Calculated properties

r²SCAN gives VCoPtPd (100) (space group I4̄m2, #119) (7.5-Å-thick slab) (remark: doubtful) a work function φ of 4.66 eV.
r²SCAN+SOC predicts that SrRuPF (100) (space group P4/nmm, #129) (14.0-Å-thick slab) (remark: doubtful: it includes the strain energy of another functional's geometry) has a surface formation energy of 1.31 J m-2.
PBEsol gives the (0001) surface of Pt2AuSn4 (space group R-3m) (9.2 Å film) an average DOS within approximately ±0.2 eV of the Fermi level of 0.614 states/eV per atom.
Experiment gives IrP2 (P21/c) an optical gap of 1.1 eV (300 K, direct). HSE06 predicts that iridium diphosphide (IrP₂) (space group P2₁/c, #14) has a calculated electronic band gap of 1.17 eV.
MS-PBEl gives titanium-site rhodium in rock-salt titanium carbide (substitution level 1/16) (remark: doubtful: it includes the strain energy of another functional's geometry) a substitutional energy of 3.77 eV.
r²SCAN+SOC gives antimony-site bismuth in Ti₆CSb (space group R3̄, #148) (substitution level 1/4) an average DOS within approximately ±0.4 eV of the Fermi level of 0.723 states/eV per atom.
r²SCAN gives SrPdIn₄ (100) (space group P2₁/m, #11) (8.8-Å-thick slab) a work function φ of 3.35 eV.
PBEsol predicts that Se substituting for N in Ta3Zn2N (space group P4132) (1 in 4) has a substitutional energy of 4.57 eV.
SevenNet-l3i5 (machine-learned potential) gives antimony-site bismuth (site 3 of 3) in In₆P₂AsSb₃ (space group Pm, #6) (substitution level 1/6) a substitutional energy of 0.47 eV.
MACE-MPA-0 (machine-learned potential) gives Hf4CoAg (space group P4/mmm) a min. optical phonon freq. at Γ (imag. as negative) of 50.47 cm⁻¹.
HSE06 predicts that the (10-10) surface of Pt3Pd2Zn4 (space group P-3m1) (11.1 Å film) has an average DOS within approximately ±0.2 eV of the Fermi level of 0.287 states/eV per atom.
HSE06 gives V₉Cu (010) (space group Cmmm, #65) (5.9-Å-thick slab) an average DOS within approximately ±0.2 eV of the Fermi level of 0.910 states/eV per atom.
r²SCAN gives Si substituting for N (next to 1 In and 5 Sc) in Sc2InN3 (space group P4/nmm) (16.7% Si) a calculated highest occupied to lowest unoccupied eigenvalue gap of 0.000 eV.
PET-OMat-S (machine-learned potential) predicts that S substituting for Cl (site 2 of 2) in RbYIn2Cl6 (space group R3) (1 in 24) has a substitutional energy of 2.10 eV.
HSE06 gives Ga2Al2B2As5P (space group C2) a volumetric mass density of 4.493 g/cc, an average nearest-neighbor distance of 2.262 angstrom, a lattice parameter along the a axis of 5.281 angstrom, a b-axis length of 16.45 angstrom, a cell length c of 5.281 angstrom and an interaxial angle β in the conventional cell of 90.48 °.
r²SCAN gives MnAl₅ (101̄0) (space group P6₃22, #182) (8.2-Å-thick slab) (remark: doubtful: it includes the strain energy of another functional's geometry) a surface formation energy of 1.69 J m-2.